Computed values

| Crystal | Method | Remark | Result |
|---|---|---|---|
| gas-phase reaction BiF3 + NH3 → BiF2(NH2) + HF | transition-state theory on r2SCAN-D4//PBE0-D3(BJ) | not checked against measurements; the saddle lies below the separated products; the barrier from the reactants' complex may be much higher | log10(k_obs/s⁻¹) under pseudo-first-order conditions, 100 Pa co-reactant, 200 °C 0.6; log10(k_obs/s⁻¹) under pseudo-first-order conditions, 100 Pa co-reactant, 300 °C 1.8; log10(k_obs/s⁻¹) under pseudo-first-order conditions, 100 Pa co-reactant, 400 °C 2.6 |
| gas-phase dissociative ionization e⁻ + Al(NEtMe)2 → Al(NEtMe) + NEtMe⁺ (rearranged) + 2 e⁻ | PBE0-D3(BJ)//ωB97X-D3(BJ) | not checked against measurements | thermodynamic threshold energy at 0 K 7.23 eV |